First-principles data

aqueous conversion of [Cu(CH3S)(H2O)4]⁺ (square pyramidal, doublet, ligand bound by 1 thiol S) to [Cu(CH3S)(H2O)5]⁺ (octahedral, doublet, ligand bound by 1 thiol S), balanced by liquid water; ligand, in any protonation state: methanethiolate; r2SCAN-D4/SMD//B3LYP-D4 with no outer waters (remark: not checked against measurements); standard Gibbs energy change at 25 °C: 4.9 kJ/mol
4H-SiC (P63mc), Cl on C's site next to a vacancy of C, in its lowest form at each charge; DD-r2SCAN (remark: not checked against measurements); relaxation volume (charge +2, Fermi level at the valence band top): 8.0 Å³; relaxation volume (charge +2, Fermi level at the conduction band bottom): 9.0 Å³; slope of the formation energy with tensile biaxial strain in the (001) plane (charge +2, Fermi level at the valence band top): -262 meV/%; slope of the formation energy with tensile strain under uniaxial stress along [100] (charge +2, Fermi level at the valence band top, minimum over orientations): -226 meV/%; slope of the formation energy with tensile strain under uniaxial stress along [100] (charge +2, Fermi level at the valence band top, maximum over orientations): 19 meV/%
beta-silicon nitride (P6_3/m), Ti interstitial (Ti_i), charge +1, spin 3/2, about S6 symmetry, nucleus: Si with 4 N at 1.73 to 1.74 Å, 4.53 Å from the atom with the most spin, mean of 6 alike; PBEsol on HSE06 geometries (remark: the isotropic part lacks core polarization); isotropic ²⁹Si hyperfine coupling a: -1.00 MHz; axial ²⁹Si hyperfine coupling b (A∥ = a + 2b): 0.15 MHz
Sb-doped monoclinic HfO2 (P21/c) with Sb on 18.8% of cation sites and charge-compensating vacancies on 4.69% of O sites, σ = 0, single SQS configuration, Hf26Sb6O61; r2SCAN (remark: not checked against measurements); energy relative to the polar Pca21 phase: -15.0 meV per formula unit
Nb(110) with 3.3×10¹⁴ cm⁻² F adsorbed on the terrace, etch step *NbO + *F → NbOF(g) (the Nb is an adatom, and takes F from the terrace), 1.23 nm² supercell; rev-vdW-DF2//r2SCAN+rVV10 (remark: not checked against measurements; its electronic state is in doubt); activation barrier: 0.50 eV
bimolecular gas-phase O-transfer step from MoO2Cl2 + CO to MoOCl2 + CO2; transition-state theory with Eckart tunneling on CCSD(T)//ωB97X-D3(BJ) (remark: the same calculation in ωB97M-V missed its lab check on rates; needs a change of spin, so may be far slower; its basis overbinds saddles with such heavy atoms, so the barrier is probably too low); log10 of the rate constant in cm³ molecule⁻¹ s⁻¹ (100 °C, singlet path, high-pressure limit): -33.3; log10 of the rate constant in cm³ molecule⁻¹ s⁻¹ (200 °C, singlet path, high-pressure limit): -29.1; log10 of the rate constant in cm³ molecule⁻¹ s⁻¹ (300 °C, singlet path, high-pressure limit): -26.4; log10 of the rate constant in cm³ molecule⁻¹ s⁻¹ (400 °C, singlet path, high-pressure limit): -24.4
amorphous InGaZnO4, Zn atom (bonded to 4 O; 3.77 Å from the defect) at interstitial H (charge +1; as a hydroxyl; nearest metals Ga at 2.4 Å, In at 2.5 Å, In at 2.7 Å, In at 2.9 Å and In at 3.0 Å); LAK on r2SCAN geometries (remark: such values missed their lab check; a learned potential made the glass; the sign means little, as η is near 1); quadrupole coupling C_Q of ⁶⁷Zn: -42.8 MHz
isolated neutral Ti–Te atom pair, lowest-energy state found, with respect to the isolated atoms; scalar-relativistic LDA (remark: not checked against measurements); interaction energy (0.25 Å apart): 11565.2 eV; interaction energy (0.3 Å apart): 7446.4 eV; interaction energy (0.35 Å apart): 5021.3 eV; interaction energy (0.4 Å apart): 3521.7 eV; interaction energy (0.45 Å apart): 2557.4 eV; interaction energy (0.5 Å apart): 1899.1 eV
free-standing (101) slab of polar orthorhombic (Pca21) ZrO2 with 8 cation layers, polar axis: c, surface substitution: one O by 2 F, substitutions per face: 3, cell area: 37 Å²; one-shot HSE06 on r2SCAN+rVV10 orbitals and geometries (remark: not checked against measurements; it may have no barrier to the lower form; only metastable); change in ionisation energy from the bare film (from the bulk band edge, mean of both faces): 2.59 eV
standard-density a-SiO2 network prepared by the bond-switch technique, reaction Si-O + NH3 → Si-NH2 + H-O of one molecule with one Si-O bond, for one 1.64 Å Si–O bond selected for low product energy, attacked Si coordinated by 4 O, leaving O by 2 Si, Si–O–Si angle 143°; r2SCAN+rVV10 (remark: barely checked against measurements; the glass is a bond-switching model; probably about 0.2 eV too low, to judge by coupled cluster on molecules); transition-state energy (relative to the free gas and the empty glass): 0.68 eV; activation barrier (from the molecule's lowest state beside the bond): 1.12 eV
wurtzite zinc oxide, Pd incorporated on the Zn sublattice (Pd_Zn); HSE06 (remark: less sure for a partly filled d or f shell; the host's gap may be too narrow); transition level above valence band (+1/0): 1.21 eV; transition level below conduction band (+1/0): 1.34 eV
gas-phase dissociative electron attachment e⁻ + GaMe(Me-amd) → Ga(Me-amd)⁻ (rearranged) + CH3, Me-amd: N,N'-dimethylacetamidinato; r2SCAN-D4//ωB97X-D3(BJ) (remark: not checked against measurements); thermochemical threshold energy at 0 K: 1.38 eV
the aqueous conversion of [Al(C4H3O6)(H2O)3] (octahedral, singlet, ligand bound by 1 alcohol O and 2 carboxyl O, protonated at alcohol O) to [Al(C4H4O6)(OH)(H2O)3] (octahedral, singlet, ligand bound by 1 alcohol O and 1 carboxyl O, protonated at alcohol O and carboxyl O), balanced by liquid water; ligand, in any protonation state: L-tartrate; ωB97M-V/SMD//B3LYP-D4 with no outer waters (remark: not checked against measurements); standard Gibbs energy change at 25 °C: 20.8 kJ/mol
baddeleyite-type hafnium oxide, N interstitial (N_i), charge +2, spin 1/2, about C1 symmetry, nucleus: O with 1 N at 1.35 Å and 3 Hf at 2.21 to 2.43 Å, 1.35 Å from the atom with the most spin; r2SCAN on HSE06 geometries; quadrupole coupling eQVzz/h of ¹⁷O: -11.4 MHz; net spin on the atom (in its Voronoi cell): 0.139 electrons
AlN (wurtzite), Sc content 16.7% of all cation sites, adjacent basal planes filled in turn by Sc, single-domain configuration, supercell of Al40Sc8N48, σij = 0 for all components; LDA; elastic constant C11: 347 GPa; elastic constant C12: 138 GPa; elastic constant C13: 127 GPa; elastic constant C33: 303 GPa; elastic constant C44: 90 GPa
gaseous [AlMe2(NEt2)]2; PBE0-D3(BJ); Al-C distance (centre to ligand): 1.970 Å; shortest Al-N distance (centre to ligand): 1.971 Å; longest Al-N distance (centre to ligand): 1.982 Å; intrinsic atomic orbital charge on the central Al: 1.07 e; Bader charge on the central Al: 2.38 e; distance between the two central atoms: 2.778 Å
reaction 2 NH* → NH2* + N* on N-terminated ε-TaN(10-11); RPBE//rev-vdW-DF2 (remark: a much lower path may exist); activation barrier from the separately adsorbed reactants: 2.19 eV
gas-phase reaction Ti(CH3)2Cp2 → Ti(CH2)Cp2 + CH4; ωB97M-V//PBE0-D3(BJ) (remark: not checked against measurements); reaction enthalpy at 298 K: 89.6 kJ/mol
elementary step Al(N(CH3)2)2(Me-amd)* → Al(N(CH3)2)2* + Me-amd* on the mixed Al/Sc termination of Al3Sc(111), Me-amd: N,N'-dimethylacetamidinate; harmonic transition-state theory on rev-vdW-DF2 (remark: this method missed its lab check on barriers); log10 of the forward rate constant in s⁻¹ (200 °C): 8.9; log10 of the forward rate constant in s⁻¹ (300 °C): 9.5; log10 of the forward rate constant in s⁻¹ (400 °C): 9.9; log10 of the backward rate constant in s⁻¹ (300 °C, per site at unit coverages): 6.1; log10 of the reaction probability per collision from the gas (300 °C): 0.0
reaction Cu(hfac)2* → Cu(CF3C(O)CC(CF3)O)(hfac)* + H* on Al-terminated θ-CuAl2(001) precovered with 21.9 Cu per nm², 1.83 nm² cell, hfac: hexafluoroacetylacetonate; harmonic transition-state theory on rev-vdW-DF2 (remark: this method missed its lab check on clean surfaces' barriers; the surface itself rearranges; counts from the reactant's rearranged layer; the layer is metastable; may be too fast, as any rise to the separated fragments isn't counted); log10 of the reaction probability per collision from the gas (300 °C): 0.0
model native oxide of Cu: Cu2O(100), bridging OH coverage 5.6 per nm², reaction SiMe3(NMe2) → SiMe3* + NMe2* (with further changes of bonds; SiMe3(NMe2) = (dimethylamino)trimethylsilane), 1.43 nm² periodic slab, gas held at 10 Pa; transition-state theory on r2SCAN+rVV10 (remark: this method missed its lab check on sticking probabilities; other bonds change too; with estimated vibrations); log10 of the net rate per site in s⁻¹, ignoring competing reactions (150 °C): -8.8; log10 of the net rate per site in s⁻¹, ignoring competing reactions (250 °C): -7.4; log10 of the net rate per site in s⁻¹, ignoring competing reactions (350 °C): -6.5; log10 of the net rate per site in s⁻¹, ignoring competing reactions (450 °C): -6.0
SrNi2Ge2 (I4/mmm), r2SCAN structure; PBEsol + Boltzmann transport with a constant relaxation time (remark: the same calculation in r2SCAN missed its lab check on Hall coefficients for a constant mean free path); ordinary weak-field Hall coefficient at 295 K (negative if electron-like) (field along a): 1.61 ×10⁻¹⁰ m³/C; ordinary weak-field Hall coefficient at 295 K (negative if electron-like) (field along c): 0.372 ×10⁻¹⁰ m³/C; ordinary weak-field Hall coefficient at 295 K (negative if electron-like) (averaged over directions): 1.20 ×10⁻¹⁰ m³/C
adsorbate-free Ir(111), O atom (bonded to C, and to 2 Ir of the surface) of intact adsorbed HCHO, θ = 0.98 nm⁻²; r2SCAN ΔSCF on r2SCAN+rVV10 geometries (remark: not checked against measurements; at best metastable, as a reacted form is lower); core-level O 1s binding-energy shift (relative to O bonded to C in gaseous HCHO, after adding the adsorbate-free surface's work function): -3.38 eV; initial-state part of the O 1s shift (relative to O bonded to C in gaseous HCHO, after adding the adsorbate-free surface's work function): 1.87 eV; final-state (screening) part of the O 1s shift (relative to O bonded to C in gaseous HCHO, after adding the adsorbate-free surface's work function): -5.25 eV
fluorite-type cobalt disilicide (Fm-3m), P incorporated on the Si sublattice (P_Si); PBEsol (remark: not checked against measurements); isotropic principal value of the elastic dipole (positive if it expands the crystal): -1.4 eV
In0.5Ga0.5P(110) surface without adsorbates, reaction PH3(g) → PH2* + H* (dissociative adsorption; PH2 goes to the Ga atom and H to the P atom) at two bonded surface atoms (bare Ga and bare P), 1.36 nm² supercell; HSE06-D3(BJ)//r2SCAN+rVV10 (remark: r2SCAN+rVV10 missed its lab check on barriers; one random arrangement of the alloy); activation barrier (from the adsorbed state): 1.25 eV; transition-state energy (relative to the separated reactants): 0.31 eV; reverse barrier: 1.26 eV
polar orthorhombic (Pca21) HfO2 with Ca on 3.12% of the cation sites and compensating vacancies on 1.56% of the O sites, biaxially strained (+3%) (001) film, one Hf31CaO63 special quasi-random supercell, monodomain state, direction 1 the long axis and direction 3 the polar axis, with P measured from fluorite; PBEsol (remark: not checked against measurements); elastic constant C44: 76 GPa; elastic constant C55: 39 GPa; elastic constant C66: 85 GPa
amorphous In-Ga-Zn-O (In:Ga:Zn = 1:2:1), O atom (bonded to 1 Ga and 2 Zn at 1.85 to 1.97 Å), pristine structure from quench run 3; r2SCAN (remark: such values missed their lab check; a learned potential made the glass); quadrupole coupling C_Q of ¹⁷O: 5.15 MHz; field-gradient asymmetry η: 0.29
the reaction cyclo[CH(SiCl2)CHCHCHCH]* → (Cp)* + SiCl2* on Si-terminated PtSi(011) (axes b < a < c); rev-vdW-DF2; Si-C distance in the transition state (breaking bond): 2.55 Å; magnitude of the transition state's imaginary frequency (rigid slab): 204 cm-1; net Bader charge on the adsorbate in the transition state: -0.97 e; zero-point correction to the forward barrier: -0.07 eV
Mo(110) with one threefold-site O atom per two top-layer Mo atoms (2×1 periodicity), F atom (bonded to 3 Mo of the surface) of reacted SiF4 (split into F3Si (on O) and F (on Mo)), θ = 0.89 nm⁻²; r2SCAN ΔSCF on r2SCAN+rVV10 geometries (remark: not checked against measurements; other products may be lower); core-level F 1s binding-energy shift (relative to F bonded to Si in gaseous SiF4, after adding the adsorbate-free surface's work function): -5.10 eV; initial-state part of the F 1s shift (relative to F bonded to Si in gaseous SiF4, after adding the adsorbate-free surface's work function): -0.38 eV; final-state (screening) part of the F 1s shift (relative to F bonded to Si in gaseous SiF4, after adding the adsorbate-free surface's work function): -4.72 eV
WHF4 + F⁺ + 2e⁻ channel in the electron ionization of gas-phase WHF5; B2GP-PLYP-D3(BJ)//ωB97X-D3(BJ) (remark: not checked against measurements); thermochemical threshold energy at 0 K: 21.70 eV
gas-phase reaction Se(OiPr)2 + NH3 → Se(NH2)(OiPr) + iPrOH; transition-state theory on ωB97M-V (remark: not checked against measurements; the barrier from the reactants' complex may be much higher); log10 of the rate per molecule in s⁻¹ under 100 Pa of the co-reactant (200 °C): -13.6; log10 of the rate per molecule in s⁻¹ under 100 Pa of the co-reactant (300 °C): -10.8; log10 of the rate per molecule in s⁻¹ under 100 Pa of the co-reactant (400 °C): -8.8
gas-phase reaction Lu(OH)3 → Lu(OH)2 + OH; a collision-limit estimate on r2SCAN-D4//PBE0-D3(BJ) (remark: not checked against measurements); log10 of an upper bound on the high-pressure rate constant in s⁻¹ (200 °C): -36.3; log10 of an upper bound on the high-pressure rate constant in s⁻¹ (300 °C): -26.9; log10 of an upper bound on the high-pressure rate constant in s⁻¹ (400 °C): -20.4